Calculations on the Au<sub>Ti</sub> defect in rhombohedral barium titanate (space group R3m, rhombohedral) with DD-RSH-CAM yield a shortest Au–O bond length, q = -3 of 2.25 angstrom and an off-center distance of the Au dopant, charge state -3 of 0.01 angstrom.
With HSE06//r²SCAN+rVV10, we obtain for the removal of one surface atom as GeO(g) on Ge(110) whose top Ge atoms each carry one H, after 4.4 O per nm² have adsorbed (lateral cell area of 1.36 nm²) (remark: not checked against measurements; an upper bound) a lowest removal energy found among the sites, with any ligands supplied by the surface of 3.63 eV.
With r2SCAN, we obtain for fluorine-doped rutile GeO<sub>2</sub> (P42/mnm), 1.04% O-site substitution, 7.5×10²⁰ cm⁻³ (periodic neutral impurities, r2SCAN lattice of the undoped host, spin-orbit coupling neglected) (remark: not checked against measurements) an impurity scattering potential for electrons (rms matrix element times cell volume) at q = 0.62 Å⁻¹ and 1.07 eV from the conduction band edge of 65 eV Å³.
With RPBE, we obtain for Mg at the Σ3 (112)[1-10] symmetric tilt grain boundary (coherent twin) in bcc W (boundary loaded with 1.36 solute atoms per nm²) (remark: the same calculation in r2SCAN missed its lab check) a minimum segregation energy over all sites, relative to the most stable bulk W site (negative if bound) of -0.07 eV.
With HSE06, we obtain for the Si<sub>Hf</sub>-Zr<sub>Hf</sub> associate in hafnium oxide (space group Pca2<sub>1</sub>, orthorhombic) (charge +1, spin 1/2, about C1 symmetry, nucleus: O with 1 Zr at 2.00 Å and 2 Hf at 2.13 to 2.22 Å, 2.84 Å from the atom with the most spin) (remark: the electron may be partly the host's own) a ¹⁷O principal hyperfine coupling constant (smallest in magnitude) of -0.57 MHz, a ¹⁷O A-tensor eigenvalue of intermediate magnitude of -0.68 MHz, an oxygen-17 hyperfine interaction tensor eigenvalue farthest from zero of -13.5 MHz and a core spin-polarisation contribution to A<sub>iso</sub>(¹⁷O) of 3.44 MHz.
With HSE06, we obtain for the C<sub>O</sub>-V<sub>O</sub> associate in beta-gallium oxide (space group C2/m, monoclinic) (4-fold Ga-coordinated O site (mean distance 2.01 Å) and 3-fold Ga-coordinated O site (mean distance 1.87 Å), total magnetic moment 1 μB for q = +3 and 0 μB for q = +2) (remark: one charge is never the lowest (negative U); the pair isn't bound at some charges; such energies were too low in their lab check) a vertical PL energy, conduction band electron captured by the defect at q = +3 of 1.78 eV.
With r²SCAN+rVV10, we obtain for a polar Pca2_1 ZrO<sub>2</sub>(001) slab between the (110) faces of two tungsten electrodes shorted together (8 cation planes thick, bcc W strained to fit the film, abrupt single-domain model, polarization counted from cubic fluorite, with 1/2 F added for each outermost cation at its top interface, polarized toward the top interface) (remark: not checked against measurements) an electron barrier shift ΔΦ<sub>e</sub> at the upper interface (nonstoichiometric minus stoichiometric) of -0.19 eV.
With PBEsol on HSE06 geometries, we obtain for the Ag<sub>Mg</sub> defect in periclase (magnesium oxide) (charge +1, spin 1, about Oh symmetry, nucleus: Ag with 6 O at 2.15 Å, part of the defect and with the most spin) a Voronoi spin population of the atom of 0.721 electrons.
With r²SCAN ΔSCF on r²SCAN+rVV10 geometries, we obtain for a C atom (bonded to 3 H and O) of intact adsorbed Hf(MeCp)2Me(OMe) on amorphous SiO2 with 4.1 F per nm² (coverage 0.69 per nm²) (remark: not checked against measurements; one small patch, and a learned potential made the glass; the surface is metastable, as it has a lower form; partly dissociated, with a bond stretched by over 18%) a core-level C 1s binding-energy shift (relative to C bonded to 3 H and O in gaseous Hf(MeCp)2Me(OMe)) of 0.49 eV, an initial-state part of the C 1s shift (relative to C bonded to 3 H and O in gaseous Hf(MeCp)2Me(OMe)) of 1.26 eV and a final-state (screening) part of the C 1s shift (relative to C bonded to 3 H and O in gaseous Hf(MeCp)2Me(OMe)) of -0.77 eV.
With r²SCAN ΔSCF on r²SCAN+rVV10 geometries, we obtain for a Ti atom (bonded to 4 O, and to 2 Si of the surface) of intact adsorbed Ti(OiPr)4 on bare C54-TiSi2(001) (coverage 0.64 per nm²) (remark: its lab check passed, but had no case like this; the thin slab distorts; the surface is metastable, as it has a lower form; its calibration, in a metal, may not carry over; less sure for a transition metal in a compound) a Ti 2p3/2 BE (vs. E<sub>F</sub>, one-point calibration to experiment) of 455.29 eV.
Calculations on the Ti_Rh + H_i defect complex in rhodium (space group Fm-3m, cubic) (108-site cell, d<sub>pair</sub> = 1.90 Å, 3 host neighbors in common, CN(H–Rh) = 3) with RPBE on rescaled r²SCAN geometries (remark: not checked against measurements) yield a binding energy (positive for attraction) of -0.220 eV.
With PBEsol ΔSCF on r²SCAN+rVV10 geometries, we obtain for a C atom (bonded to 3 H and N; C-N 1.45 Å) of intact adsorbed Zr(NMe2)4 on surface-hydroxylated m-ZrO<sub>2</sub>(-111) (4.5 OH_br/nm²) (adsorbate coverage of 0.75 per nm²) (remark: its lab check passed, but had no case like this; a bond of the surface opens) a C 1s core ionization energy (relative to the vacuum level of the surface with no adsorbate, calibrated using one experimental peak) of 290.54 eV.